ring opening of adsorbed cyclo[C(CHC)CHCHCHCH] to CHCHCHCHCCHC* on Ni(111) | harmonic transition-state theory on RPBE//rev-vdW-DF2 | log10 of the forward rate coefficient in s⁻¹ at 200 °C 3.5 | log10 of the forward rate coefficient in s⁻¹ at 300 °C 5.2 | log10 of the forward rate coefficient in s⁻¹ at 400 °C 6.4 | log10(k_−1/s⁻¹), reverse step, T = 300 °C 11.0
Rh(EtCp)(chd) adsorbed on Rh(111) precovered with 10.2 H per nm², 1.57 nm² cell, chd: 1,3-cyclohexadiene | rev-vdW-DF2 | minimum bond length from adsorbed-species carbon to surface rhodium 2.31 Å | longest C-C bond length in the adsorbate 1.54 Å | max. Rh-C bond length (adsorbate) 2.38 Å
bare W(110), inhibitor layer of 1,3-dimethylimidazol-2-ylidene (bound by IMe → C5H7N2* + ½ H2), 1.48 nm² cell | optB88-vdW//r2SCAN+rVV10 (remark: r2SCAN+rVV10 missed its lab check on layers' densities and losses) | differential adsorption reaction energy per molecule, 0 → 0.7 molecules/nm² (negative = exothermic) -2.80 eV | differential adsorption reaction energy per molecule, 0.7 → 1.3 molecules/nm² (negative = exothermic) -2.81 eV | differential adsorption reaction energy per molecule, 1.3 → 2 molecules/nm² (negative = exothermic) -2.04 eV | differential adsorption reaction energy per molecule, 2 → 2.7 molecules/nm² (negative = exothermic) -1.69 eV
MgO, carbon substitutional on oxygen, spin-3/2 center with net charge +1 and approximately cubic (Oh) symmetry | PBEsol on HSE06 geometries (remark: such values missed their lab check; not corrected for spin contamination; values under 150 MHz may be the supercell's) | electron spin dipole-dipole part of the fine-structure parameter D -1 MHz | magnitude of the transverse zero-field splitting from dipolar spin-spin coupling alone 0.00 MHz
(hexafluoroacetylacetonato)(vinyltrimethylsilane)copper adsorbed on bare Cu(111), 0.67 intact molecules per nm² | rev-vdW-DF2 (remark: the same calculation in r2SCAN+rVV10 missed its lab check; partly dissociated, with a bond stretched by over 18%) | Ead (negative values indicate attraction to the surface) -1.20 eV
methyl-functionalized amorphous SiO2 (model of SiOCH) with 2.8 Si-CH3/nm² and 1.4 OH/nm², reaction O-H* + Ru(EtCp)2 → O-Ru(EtCp)* + EtCpH (Ru(EtCp)2 = bis(ethylcyclopentadienyl)ruthenium) at a full inhibitor layer of (dimethylamino)dimethyl(octyl)silane (bound by SiMe2(nOct)(NMe2) + H* → SiC10H23* + C2H7N; 0.7 per nm²), 1.45 nm² supercell, gas pressure 10 Pa | transition-state theory on optB88-vdW//r2SCAN+rVV10 (remark: not checked against measurements; one patch of a glass that a learned potential made; the slab may have a lower form; with estimated vibrations) | lg(r_net / s⁻¹) per site, competing pathways excluded, T = 150 °C -20.4 | lg(r_net / s⁻¹) per site, competing pathways excluded, T = 250 °C -16.8 | lg(r_net / s⁻¹) per site, competing pathways excluded, T = 350 °C -13.4
the reaction Mo((CH3)3CN)2Cl2(g) + 8 O2(g) → Mo(s) + 8 CO(g) + N2(g) + 2 HCl(g) + 8 H2O(g) | RPBE//rev-vdW-DF2 (remark: this method missed its lab check, putting depositions too far uphill) | electronic contribution to the reaction energy -21.25 eV | ΔG_rxn (200 °C, each gas at 1 bar) -29.22 eV | ΔG_rxn (300 °C, each gas at 1 bar) -30.74 eV | ΔG_rxn (400 °C, each gas at 1 bar) -32.25 eV
free-standing (112) slab of tetragonal (P42/nmc) HfO2 with 8 cation layers, indices w.r.t. 3.6×3.6×5.2 Å cell, 2×1 in-plane repeat, clean | r2SCAN+rVV10 (remark: not checked against measurements; it may have no barrier to the lower form; only metastable) | surface energy per unit area (mean of both faces) 2.1 J/m^2 | excess energy over the monoclinic bulk crystal (space group P21/c) 713.4 meV per cation | ΔE above the lowest-energy configuration found for the same film 79 meV per cation | magnitude of the vacuum potential step across the slab 0.00 eV
reaction Ti(N(CH3)2)2(CH3)Cl* → Ti(N(CH3)2)2Cl* + CH3* on Al-terminated γ-TiAl(110) | r2SCAN+rVV10//rev-vdW-DF2 (remark: the same calculation in rev-vdW-DF2 missed its lab check; the slab's lower magnetic state isn't used) | activation barrier relative to the adsorbed reactant 0.65 eV
InGaZnO4 with an amorphous structure, 12 O atoms (those within 4 Å of the defect) at an O vacancy (charge +2; the missing O was bonded to 1 In and 3 Zn; nearest metals Zn at 2.0 Å, In at 2.2 Å, Zn at 2.4 Å, Zn at 2.7 Å and Zn at 3.3 Å) | r2SCAN (remark: not checked against measurements; a learned potential made the glass; includes a lasting rearrangement of the glass; without the cell's charged background, about 0.2 eV higher per unit of positive charge) | mean initial-state ΔEB(O 1s) relative to the same atoms with no defect 0.16 eV
amorphous In-Ga-Zn-O (In:Ga:Zn = 3:1:1), Zn atom (bonded to 4 O at 1.99 to 2.06 Å), non-defective cell, melt-quench realization 2 | r2SCAN with semicore states (remark: such values missed their lab check; a learned potential made the glass) | ⁶⁷Zn NMR quadrupolar coupling parameter C_Q 22.8 MHz
gaseous LuMe, name: methyllutetium | ωB97X-D3(BJ) | Hirshfeld charge on Lu 0.32 e | Hirshfeld charge on the CH₃ ligand -0.32 e
TiN (100), bare, reaction Ru(tmm)(CO)3 → Ru(tmm)(CO)2* + CO* (Ru(tmm)(CO)3 = tricarbonyl(trimethylenemethane)ruthenium) at a full inhibitor layer of 3-hexyne (bound by hexyne → C6H9* + ½ H2; 2.8 per nm²), 1.78 nm² supercell, gas pressure 10 Pa | transition-state theory on optB88-vdW//r2SCAN+rVV10 (remark: not checked against measurements; from a constrained structure, not a true saddle; its electronic state is in doubt; with estimated vibrations) | Arrhenius activation energy referenced to the adsorbed state at 250 °C 1.79 eV | log10 k_fwd (k_fwd in s⁻¹, adsorbed reactant) at 250 °C -4.2 | base-10 logarithm of the reverse rate coefficient in s⁻¹ at 250 °C 4.3 | log10(r_fwd / s⁻¹) per site at 250 °C, reverse reaction neglected -12.9
dimer-reconstructed (100) face of Si0.5Ge0.5 with OH bound to each dimer's silicon atom and H to its germanium partner, alternating sides along the row, etch step (*Ge)2(*GeH)Si(OH) + HF(g) → (*Ge)2(*GeH)SiF + H2O(g) (HF replacing OH), cleavage of the 1.66 Å bond of the Si initially coordinated by O at 1.66 Å and Ge at 2.39, 2.39 and 2.46 Å, cell area 1.22 nm² | transition-state theory on rev-vdW-DF2//r2SCAN+rVV10 (remark: r2SCAN+rVV10 missed its lab check on barriers; one random arrangement of the alloy) | log10 of the reaction rate per free site in s⁻¹ from the gas phase at 1 Torr and 250 °C -1.8 | log10 of the reaction rate per free site in s⁻¹ from the gas phase at 1 Torr and 600 °C -0.2 | log10 of the elementary-step rate constant in s⁻¹ from the adsorbed state at T = 25 °C -5.0 | log10 of the elementary-step rate constant in s⁻¹ from the adsorbed state at T = 250 °C 2.4 | log10 of the elementary-step rate constant in s⁻¹ from the adsorbed state at T = 600 °C 6.3
freestanding 6-cation-layer (100) slab cleaved from bulk C2/m β-Ga2O3, indexed using lattice parameters 12.2, 3.0 and 5.8 Å, applied biaxial strain of -2%, nothing adsorbed | r2SCAN on r2SCAN+rVV10 geometries (remark: not checked against measurements) | surface energy per unit area (mean of both faces, relative to the equally strained crystal) 0.6 J/m^2 | energy relative to the bulk β (C2/m) phase without strain 126.8 meV per cation | energy of the equally strained crystal that it was cut from relative to the bulk β (C2/m) phase without strain 20.6 meV per cation | magnitude of the vacuum potential step across the slab 0.00 eV
dissociation of adsorbed C2H4 into adsorbed CH2CH and H on Si/Ti-terminated C54 TiSi2(131) (a < b < c setting) | rev-vdW-DF2 (remark: not checked against measurements) | reaction energy for separately adsorbed reactants and products 0.00 eV